Crystal; Space group; Method; Result
V₂O₃F₂; No. 2; r2SCAN+U; calculated E_g 0.69 eV
Sr2Sn(Se4)(OH)6·6H2O; P-1; r2SCAN+rVV10; "effective mass of holes in a direction inclined at 7° to [110] 1.1 m_0; effective mass of holes in a direction inclined at 14° to [11̄0] 4.2 m_0; hole effective mass at 2° from the normal to the ab plane 46 m_0"
Sc₂Pd₃Ge₂; No. 12; r2SCAN; "shortest Ge–Ge bond length 2.47 Å; Pd–Ge nearest-neighbor distance 2.48 Å; Sc–Ge nearest-neighbor distance 2.72 Å"
Ni₆InSb; No. 25; r2SCAN; "real part of the relative permittivity at 633 nm -6.5; dielectric loss factor ε″ at 633 nm wavelength 16"